Computed values

| compound | symmetry | system | functional | remark | ΔE<sub>f</sub> [eV] |
|---|---|---|---|---|---|
| Hf<sub>2</sub>ScYP<sub>4</sub> | P2/m, monoclinic | neutral hafnium-on-scandium antisite defect, 32-atom cell, from the pure elements | HSE06 hybrid DFT | doubtful: it includes the strain energy of another functional's geometry | 0.90 |
| plutonium(III) oxysulfide (Pu<sub>2</sub>O<sub>2</sub>S) | P-3m1, trigonal | neutral missing oxygen atom, 30-atom cell, from the pure elements | TM | doubtful: it includes the strain energy of another functional's geometry | 5.50 |
| GaAg<sub>3</sub>Ba<sub>4</sub> | Pmm2, orthorhombic | neutral missing barium atom (next to 6 Ag and 1 Ga), 32-atom cell, from the pure elements | r2SCAN meta-GGA | - | 1.58 |
| Zn<sub>2</sub>CdS<sub>2</sub>Te | P3m1, trigonal | neutral missing sulfur atom (next to 1 Cd and 3 Zn), 24-atom cell, from the pure elements | HSE06 hybrid DFT | doubtful: it includes the strain energy of another functional's geometry | 3.28 |
| SnYMg<sub>2</sub>N | P4/mmm, tetragonal | neutral tin-on-magnesium antisite defect, 30-atom cell, from the pure elements | r2SCAN+SOC | - | 2.50 |
| PbC<sub>2</sub>N<sub>2</sub>S<sub>2</sub> | C2/c, monoclinic | neutral nitrogen-on-sulfur antisite defect, 28-atom cell, from the pure elements | DFT (PBEsol) | - | 1.91 |
| YSc2AlN4 | R-3m | neutral Al vacancy, 32-atom cell, from the pure elements | DFT (PBEsol) | doubtful | 7.87 |
| Y6BS5 | C2/m | neutral S vacancy (site 2 of 3), 36-atom cell, from the pure elements | r2SCAN+SOC | doubtful: it includes the strain energy of another functional's geometry | 4.95 |
| B<sub>6</sub>P<sub>3</sub>AsSb<sub>2</sub> | Cm, monoclinic | neutral phosphorus-on-boron antisite defect (next to 4 P), 36-atom cell, from the pure elements | HSE06 hybrid DFT | doubtful: it includes the strain energy of another functional's geometry | 3.02 |
| Al<sub>3</sub>Au<sub>2</sub>RhZrHf<sub>2</sub> | Amm2, orthorhombic | neutral hafnium-on-aluminum antisite defect (site 2 of 2), 36-atom cell, from the pure elements | DFT (PBEsol) | - | 1.28 |
| In3Ga4AlSb8 | Pm | neutral In interstitial, 32-atom cell, from the pure elements | r2SCAN+SOC | doubtful: it includes the strain energy of another functional's geometry | 2.47 |
| AcKSeTe | R3m, rhombohedral | neutral actinium-on-potassium antisite defect, 28-atom cell, from the pure elements | SevenNet-0 (machine-learned potential) | - | -0.64 |
| MgCa<sub>5</sub> | P4/mmm, tetragonal | neutral missing calcium atom (site 3 of 3), 24-atom cell, Ca-rich | r2SCAN+D3(BJ)-ATM | - | 1.33 |
| AlGa<sub>2</sub>In<sub>3</sub>Sb<sub>6</sub> | P2, monoclinic | neutral missing indium atom (site 1 of 2), 24-atom cell, from the pure elements | WC | doubtful: it includes the strain energy of another functional's geometry | 2.25 |
| Ga<sub>9</sub>AgY<sub>2</sub> | P4/mmm, tetragonal | neutral missing gallium atom (site 1 of 4), 24-atom cell, from the pure elements | HSE06 hybrid DFT | doubtful: it includes the strain energy of another functional's geometry | 0.28 |
| Ca2Rh3As | R-3m | neutral Rh vacancy, 24-atom cell, from the pure elements | optB88-vdW | doubtful: it includes the strain energy of another functional's geometry | 1.13 |